Calculations on rhombohedral InAlGaScO6 (R3) with r2SCAN meta-GGA yield a bulk modulus K of 208 GPa.